Calculated properties

- (11$\bar{2}$0) ordered SnS$_{0.5}$Se$_{0.5}$ surface in R$\bar{3}$m, 6.3-Å-thick slab: PBE surface formation energy 0.45 J m⁻²
- m-zirconium(IV) oxide, Si$_\text{Zr}$ defect, 1-in-8 replacement: PBE (remark: doubtful) substitution energy E$_{sub}$ 3.95 eV
- (10$\bar{1}$0) lanthanum scandium oxide surface in P6$_{3}$/mmc, 6.5-Å-thick slab: MACE-MPA-0 (machine-learned potential) surface formation energy 0.64 J m⁻²
- PtPdSi$_{2}$ (platinum palladium silicide) in Pmn2$_{1}$, Co$_\text{Pd}$ defect, doped with 25% cobalt: r2SCAN lattice constant a 3.527 Å, lattice constant b 5.510 Å, c 5.976 Å, avg. dopant–NN distance (10 neighbors) 2.580 Å, per-atom volume change ΔV/V$_{0}$ -2.893 %
- Pd$_{3}$B (palladium boride) in Pnma, (001) facet, 9.7-Å-thick slab: r2SCAN+rVV10 (remark: doubtful: it includes the strain energy of another functional's geometry) surface formation energy 1.82 J m⁻²
- intermetallic MnFeCo in P3m1: PBEsol (remark: doubtful) electronic DOS in a window of about ±0.2 eV centered on the Fermi energy 1.362 states/eV per atom, average Fermi velocity 2.896 10⁵ m/s, near-E$_{F}$ spin polarization -3.58 %, highest spin magnetic moment among all atomic sites 0.828 μB
- SnHfO$_{4}$ (tin hafnium oxide) in I4$_{1}$md, (110) facet, 7.3-Å-thick slab: PET-OMat-S (machine-learned potential) surface formation energy 1.19 J m⁻²
- boron nitride in Fmm2, Va$_\text{B}^{0}$ defect, biaxially strained by +0.75% in the (010) plane, cell of 24 atoms: rev-vdW-DF2 (remark: doubtful: the moment doesn't fit the electron count, so bands are partly filled on this k-mesh) net spin magnetic moment per cell 2.513 μB, highest spin magnetic moment among all atomic sites 0.572 μB
- (010) ordered In$_{0.5}$Ga$_{0.5}$N surface in Pmc2$_{1}$, 17.5-Å-thick slab: PBE ionization energy 5.13 eV
- yttrium monochloride in R$\bar{3}$m, nanosheet, layer count 1: PBE+D3(BJ) average nearest-neighbor distance 2.766 Å, separation of the outermost nuclei along the surface normal 6.370 Å, lattice constant a 3.681 Å
- SnSiGeO$_{6}$ in P2: LDA mean Si–neighbor distance (4 nearest neighbors) 1.611 Å, mean Ge–neighbor distance (4 nearest neighbors) 1.722 Å
- Ti2CN in Pmmn, O substituting for N, 1 in 8: r2SCAN electronic DOS in a window of about ±0.4 eV centered on the Fermi energy 0.293 states/eV per atom
- (0001) phenacite-type trigermanium tetranitride surface, 4.6-Å-thick slab: HSE06@PBE CBM depth below vacuum 5.36 eV
- ordered Ti$_{0.5}$Zr$_{0.5}$S$_{2}$ in P3m1, Va$_\text{Ti}^{0}$ defect, 24-atom host supercell: LDA (remark: doubtful) net spin magnetic moment per cell 0.297 μB, highest spin magnetic moment among all atomic sites 0.035 μB
- face-centered cubic elemental lithium: LDA electronic DOS in a window of about ±0.2 eV centered on the Fermi energy 0.488 states/eV per atom, average Fermi velocity 7.854 10⁵ m/s
- AgCoAlO$_{3}$ (silver cobalt aluminum oxide) in Imm2: CHGNet 0.3.0 (machine-learned potential) (remark: not the ground state) Debye temperature derived from elastic moduli 283.9 K